Calculated properties

Calculations on the reaction ZrCl4 → ZrCl3* + Cl* (dissociative adsorption) on bare α-quartz SiO2(0001), closed by siloxane bridges (1.44 nm² cell) with transition-state theory on HSE06-D3(BJ)//r2SCAN+rVV10 (remark: r2SCAN+rVV10 missed its lab check on barriers; may be largely strain) yield a log10 k for the surface reaction of the adsorbed reactant (k in s⁻¹, 300 °C) of -22.3 and a log10 k for the surface reaction of the adsorbed reactant (k in s⁻¹, 400 °C) of -17.2.